{"formula": "In3ScO6", "sg": "R3", "xc": "PBEsol", "theoretical band gap [eV]": 2.11}
{"formula": "Al4P2AsSb", "sg": "P-42m", "case": "-3.6% uniaxial strain along [110]", "xc": "GW (G₀W₀@PBE)", "theoretical band gap [eV]": 0.80}
{"formula": "Sc7YN8", "sg": "C2/m", "xc": "r2SCAN0", "theoretical band gap [eV]": 1.86}
{"formula": "SnSi3C4", "sg": "P3m1", "xc": "LAK", "theoretical band gap [eV]": 1.81}
{"formula": "MgZn3Se4", "sg": "P3m1", "case": "on the lattice of MgZn3S4", "xc": "HSE06", "theoretical band gap [eV]": 3.32}
{"formula": "Mg2AsI", "sg": "R3m", "case": "on the lattice of Mg2AsBr", "xc": "PBE+D3(BJ)", "theoretical band gap [eV]": 1.03}
{"formula": "MgTaNbO6", "sg": "P-421m", "case": "-0.8% uniaxial strain along [001]", "xc": "PBEsol", "theoretical band gap [eV]": 2.45}
{"formula": "AlOCl", "case": "atomically thin sheet, on the lattice of VOCl", "xc": "HSE06", "theoretical band gap [eV]": 6.91}
{"formula": "InF3", "sg": "Pm-3m", "xc": "PBE0", "theoretical band gap [eV]": 6.84, "measured": "InF3 (R-3c): band gap 8.2 eV"}
{"formula": "Sn3BrI5", "sg": "P3m1", "case": "on the lattice of Ge3BrI5", "xc": "HSE06@PBE", "theoretical band gap [eV]": 1.84}
{"formula": "NbSe2", "case": "atomically thin sheet, +1.2% uniaxial strain in its plane, at right angles to a shortest lattice vector", "xc": "PBEsol", "theoretical band gap [eV]": 0.00}
{"formula": "HfZr3N4", "sg": "Cmmm", "case": "+3.38% shear strain between [100] and [001]", "xc": "MS2", "theoretical band gap [eV]": 0.00}